Task: estimate the GGA-PBE result for α-NaS (1 GPa).
Answer: ΔV/V -3.383 %

Task: estimate the SevenNet-0 (machine-learned potential) result for BaAg2Se2 [I4/mmm] (remark: without LO-TO splitting).
Answer: top zone-centre optical mode 145 cm-1

Task: estimate the GGA-PBEsol result for Fe₂Co₃Ni₃ intermetallic [No. 115].
Answer: formation energy per atom -0.04 eV/atom

Q: What does GGA-PBE give for the cadmium magnesium oxide CdMg₃O₄ [No. 8]?
A: The formation energy per atom is -2.22 eV/atom.

Task: estimate the PET-OMAD-S (machine-learned potential) result for WC-type NbN [P-6m2].
Answer: elastic stiffness c44 184.0 GPa

Task: estimate the rev-vdW-DF2 result for the niobium tungsten molybdenum sulfide NbWMo₂S₈ [No. 25].
Answer: cell volume per atom 18.1 Å3/atom

Q: What does PBE+D3(BJ) give for the titanium palladium aluminum iodide TiPd₄AlI₂ [No. 44] (+1.2% biaxial strain parallel to (001))?
A: The cell parameter a is 3.898 Å, the cell parameter along the b axis is 4.102 Å, the cell parameter along the c axis is 20.16 Å, the mass per unit volume is 7.772 g/cm³, the nearest-neighbor distance averaged over all atoms is 2.643 Å and the minimum first-shell distance around Pd is 2.522 Å.

Task: estimate the PET-OMat-S (machine-learned potential) result for the scandium indium gallium nitride Sc₂InGa₂N₅ [No. 160].
Answer: formation energy per atom -0.71 eV/atom